DFT results

When an O atom (bonded to 1 In, 1 Ga and 1 Zn; to 1 In, 1 Ga and 2 Zn without the defect; 2.36 Å from the defect) at an O vacancy holding two H (charge 0; as two H on metals; the missing O was bonded to 1 In, 1 Ga and 2 Zn; nearest metals Ga at 1.9 Å, Zn at 2.2 Å, In at 2.4 Å, Zn at 2.5 Å and Ga at 3.5 Å) in a-InGaZnO₄ cooled at a rate of 3 × 10¹² K/s is calculated with LAK on r2SCAN geometries (remark: such values missed their lab check; a learned potential made the glass), the C_Q (e²qQ/h) of ¹⁷O is -2.57 MHz.